Computed values

With vdW-DF-cx, we obtain for a (001)-oriented In2HfCl2Br4 surface in No. 12 (t_film = 6.0 Å) an electron affinity of 3.7 eV.
With r²SCAN+rVV10, we obtain for a (001)-oriented wolframite-type magnesium molybdate surface in No. 13 (t_film = 4.9 Å) an electron affinity of 3.9 eV.
Calculations on a two-dimensional crystal of chromium silicon telluride in No. 148 (2-layer-thick film) with rSCAN yield an electron affinity of 4.6 eV.
Calculations on a (100)-oriented strontium lanthanum gallate surface in No. 107 (t_film = 5.8 Å) with HSE06 hybrid DFT yield an electron affinity of 1.6 eV.
Calculations on a (010)-oriented ordered In0.25Al0.75P surface in No. 8 (t_film = 9.8 Å) with HISS yield an electron affinity of 3.6 eV.
Calculations on a (11-20)-oriented Ba2SnTe3 surface in No. 164 (t_film = 4.8 Å) with r2SCAN meta-GGA yield an electron affinity of 2.2 eV.
With GAM, we obtain for the (110) surface of Al2CO in I-42d (6.2 Å film) an electron affinity of 3.8 eV.
With SOGGA, we obtain for a thin film exposing the (100) face of AgZn2GaS4 (film thickness ca. 11 Å, Miller indices {110} in the underlying tetragonal lattice, O substitution at the outermost S positions) an electron affinity of 4.7 eV.